First-principles data

| compound | case | method | remark | result |
|---|---|---|---|---|
| (012) twin in C54-TiSi2 | cell axes named in order of increasing length, a, b, c | r2SCAN + Landauer transport | this method missed its lab check on pure metals' clean boundaries | areal resistance 2.50 fΩ m²; R̄ 59.3 %; Landauer conductance per unit cross-sectional area 0.2376 ×10¹⁵ S/m² |
| clean Si(100)-p(2×2) surface with buckled dimers | etch step F2(g) → 2 F (each on 1 Si) (F2 breaking its F-F bond), simulation cell of 1.18 nm² | RPBE//r2SCAN+rVV10 | not checked against measurements | energy of the product state with respect to the non-interacting reactants -8.53 eV |